DFT results

## CuCdZnAlTe4 [I-4]
r2SCAN meta-GGA results
formation energy: -0.5 eV atom⁻¹

## La2CuSiSe [P63/mmc]
r2SCAN meta-GGA results
net spin moment: 0.0 μB/atom

## Cs2RbAg [P21/m], (001) surface
r2SCAN meta-GGA results
surface formation energy: 0.1 J m⁻²

## TbMgB5O10 [P21/c]
HSE06 hybrid DFT results
remark: 4f levels left out
computed E_g^dir: 8.09 eV

## HgGaAlSiAs4 [P-421m]
HSE06 hybrid DFT results
average volume per atom: 23 Å³ per atom

## BeB2CN4 [I-42m], temperature: 300
r2SCAN meta-GGA results
maximum directional lattice thermal conductivity at room temperature from the Boltzmann transport equation with r2SCAN: 521.09 W/(m K)
r2SCAN-BTE orientationally averaged lattice thermal conductivity at room temperature in the isotopically pure limit: 653.01 W/(m K)
proportion of heat-carrying phonon scattering due to four-phonon interactions in an r2SCAN BTE calculation at room temperature: 0.8 %
cutoff MFP giving half of the total lattice thermal conductivity at room temperature by the BTE with the r2SCAN meta-GGA: 271.2 nm
phononic thermal conductivity κ_ph parallel to the crystallographic a axis at room temperature from the BTE at the r2SCAN level: 521.09 W/(m K)
phonon thermal conductivity along b at room temperature from r²SCAN Boltzmann transport calculations: 521.09 W/(m K)

## CsBaP [P4/nmm], element: Ba
r2SCAN+rVV10, harmonic results
r2SCAN-calculated lowest optical vibrational frequency at Γ (minus sign for imaginary modes): 26 cm⁻¹
maximum Γ-point phonon frequency ω_max (r²SCAN, no non-analytic term correction): 207 cm⁻¹
lowest wavenumber of the cell-doubling phonons calculated with r2SCAN (negative if imaginary): -5 cm⁻¹
highest r2SCAN phonon frequency: 232 cm⁻¹

## Rb2Mn3S4 [Ibam], temperature: 300
r2SCAN+rVV10 results
proportion of heat-carrying phonon scattering due to four-phonon interactions in an r2SCAN BTE calculation at room temperature: 14.0 %
cutoff MFP giving half of the total lattice thermal conductivity at room temperature by the BTE with the r2SCAN meta-GGA: 16.9 nm

## MgZnAsI [P-3m1]
r2SCAN meta-GGA results
average volume per atom: 25 Å³ per atom

## BePd4S5 [I-4m2], temperature: 300
Boltzmann equation in PET-MAD, on a structure that the potential relaxed and DFT didn't results
relative coherence contribution to the lattice thermal conductivity at room temperature (BTE, machine-learned potential): 0.00 %
relative contribution of four-phonon processes to the scattering of heat-carrying modes at room temperature, from the Boltzmann transport equation with a machine-learned potential: 7.0 %
phonon MFP at 50% of cumulative κ_L at room temperature from the Boltzmann transport equation with an MLIP: 108.2 nm
κ_L along a at room temperature (MLIP, BTE): 36.71 W/(m K)
phononic thermal conductivity κ_ph parallel to the crystallographic b axis at room temperature from the BTE with a machine learning potential (MLP): 36.71 W/(m K)
κ_L,c(300 K) from MLIP + phonon BTE: 12.48 W/(m K)

## LiCo2Si [Fm-3m], spin-orbit: if heavy
r2SCAN meta-GGA results
ρ_ph(300 K) along the best-conducting direction (r2SCAN, SOC-corrected where applicable): 3.63 μΩ cm
resistivity anisotropy ρ_max/ρ_min (r2SCAN, with any spin-orbit correction): 1.00
phonon-limited resistivity at 77 K from the Ziman formula (r2SCAN, including any spin-orbit correction): 0.30 μΩ cm
temperature coefficient of the phonon-limited resistivity at room temperature (r2SCAN, with any spin-orbit correction): 0.415 % per K
electron transport relaxation time τ_tr at room temperature (Drude model, r2SCAN, incl. any SOC correction): 41.1 fs
unscreened plasma frequency (r2SCAN, spin-orbit corrected where applicable): 5.72 eV

## Sc2AsTe (10-12) [P63/mmc]
DFT (PBEsol) results
surface formation energy: 1.1 J m⁻²